| Compound | Symmetry | Theory | Highest polar longitudinal optical phonon frequency [1/cm] | lab value |
|---|---|---|---|---|
| rhombohedral RhYBa3O6 | R-3c, No. 167 | r2SCAN meta-GGA | 562 | - |
| monoclinic Cr3AgO8 | C2/m, No. 12 | r2SCAN+U and HSE06 | 1007 | - |
| rhombohedral double perovskite BiBa2SbO6 | - | r2SCAN meta-GGA | 649 | - |
| trigonal MnSrSeO6 | P312, No. 149 | r2SCAN+U and HSE06 | 746 | - |
| monoclinic Ta2FeMg2O8 | C2/c, No. 15 | r2SCAN+U and HSE06 | 862 | - |
| orthorhombic Sn2Ba3O7 | Cmmm, No. 65 | r2SCAN and r2SCAN+rVV10 | 768 | - |
| Fe2VAl | Fm-3m | r2SCAN meta-GGA | 436 | - |
| monoclinic Ni(H2PO4)2·2H2O | P2_1/c, No. 14 | r2SCAN+U+rVV10 and HSE06 | 3410 | - |
| YSeF | P21/m | r2SCAN meta-GGA | 470 | - |
| Ca2NH | Fd-3m | r2SCAN meta-GGA | 839 | - |
| SrCu3Sn4O12 | Im-3 | r2SCAN and HSE06 | 712 | - |
| Ba2P2O7 | Pnma | r2SCAN meta-GGA | 1173 | - |
| monoclinic BiSb3Te6 | P2_1/m, No. 11 | r2SCAN and r2SCAN+rVV10 | 173 | - |
| layered perovskite TiLaLiO4 | - | r2SCAN meta-GGA | 886 | - |
| Ba2Ga6O11 | Pnnm | r2SCAN meta-GGA | 804 | - |
| monoclinic InF2 | C2/c, No. 15 | r2SCAN meta-GGA | 518 | - |
| NpO2 | Fm-3m | r2SCAN and HSE06 | 584 | zone-centre LO phonon = 568 cm⁻¹ (1LO Raman band, Raman spectroscopy) |
| orthorhombic CaGaO4B | Ccc2, No. 37 | r2SCAN meta-GGA | 1369 | - |
| Ag2CdSiSeS3 | Cm | r2SCAN meta-GGA | 525 | - |
| triclinic C16H12MnN2O4 | P-1, No. 2 | r2SCAN+rVV10 and HSE06 | 3201 | - |
| orthorhombic Ta2Bi2SrO9 | Cmc2_1, No. 36 | r2SCAN and r2SCAN+rVV10 | 950 | - |
| AgBiMo2O8 | I-4 | r2SCAN meta-GGA | 878 | - |
| hexagonal SrSb2O6 | P6_3/mcm, No. 193 | r2SCAN meta-GGA | 695 | - |
| monoclinic Al(OH)2Br·2H2O | C2/c, No. 15 | r2SCAN and r2SCAN+rVV10 | 3756 | - |